First-principles data

glassy InGaZnO₄, Zn atom (bonded to 5 O at 1.91 to 2.13 Å), defect-free, quenched sample 6 by LAK on r²SCAN geometries (remark: such values missed their lab check; a learned potential made the glass) => C_Q(⁶⁷Zn) 19.2 MHz
a-In–Ga–Zn–O with cation ratio In:Ga:Zn = 1:1:2, Zn atom (bonded to 5 O; to 4 O without the defect; 2.44 Å from the defect) at interstitial H (charge -1; as a hydroxyl; nearest metals Zn at 2.4 Å, Zn at 2.5 Å, Zn at 2.6 Å, In at 2.8 Å and Zn at 3.1 Å) by HSE06 on r²SCAN geometries (remark: such values missed their lab check; a learned potential made the glass; it may ionize in a larger cell; metals trap two of the electrons, and in HSE06 such forms are almost never as stable as charge +1) => C_Q(⁶⁷Zn) -19.8 MHz